GGA-PBEsol run on InAlP2 [R3m], +1% biaxial strain in the (11-20) plane (remark: without LO-TO splitting) finished: ω_max(Γ) = 429 cm⁻¹
r²SCAN+D3(BJ)-ATM run on perovskite LaScO₃ (remark: without LO-TO splitting) finished: ω_max(Γ) = 676 cm⁻¹